{"compound": "3C-SiC", "space_group": "F4̄3m", "system": "Pt substituting for Si (Pt_{Si}), total magnetic moment 0 μB for q = +2 and 1 μB for q = +1", "method": "r²SCAN", "remark": "the same atoms are lower as another defect; such energies were too low in their lab check", "vertical emission energy if radiative (electron capture at charge +2) [eV]": 1.03, "vertical photoionization energy (electron release from charge +1) [eV]": 1.53, "vertical emission energy if radiative (hole capture at charge +1) [eV]": 0.19, "vertical photoionization energy (hole release from charge +2) [eV]": 0.70}
{"compound": "m-ZrO₂", "system": "Mg substituting for Zr (Mg_{Zr}), total magnetic moment 2 μB for q = +2 and 1 μB for q = +1", "method": "HISS", "remark": "the same atoms are lower as another defect; such values missed their lab check", "vertical emission energy if radiative (electron capture at charge +2) [eV]": 3.91}
{"compound": "AlN (aluminum nitride)", "system": "Co substituting for Al (Co_{Al}), total magnetic moment 5 μB for q = +1 and 4 μB for q = 0", "method": "DD-r2SCAN", "remark": "such values missed their lab check", "vertical emission energy if radiative (electron capture at charge +1) [eV]": 5.10, "vertical photoionization energy (electron release from charge 0) [eV]": 6.22, "vertical emission energy if radiative (hole capture at charge 0) [eV]": 0.43, "vertical photoionization energy (hole release from charge +1) [eV]": 1.55}
{"compound": "alpha-quartz SiO2", "space_group": "P3221", "system": "P on Si's site next to interstitial H, net spin 1 μB at charge +1 and 0 μB at charge 0, in a metastable form at charge 0", "method": "DD-r2SCAN", "remark": "it has rearranged away from the named sites; one charge is never the lowest (negative U); such values missed their lab check", "vertical emission energy if radiative (electron capture at charge +1) [eV]": 3.84, "vertical photoionization energy (electron release from charge 0) [eV]": 7.97, "vertical emission energy if radiative (hole capture at charge 0) [eV]": 2.61, "vertical photoionization energy (hole release from charge +1) [eV]": 6.74}